crystal  space group  system  theory  density of states within about 0.2 eV of the Fermi energy [states/eV per atom]
hcp tin  P63/mmc  (0001)-oriented surface, 16.0 Å film  MS0  0.612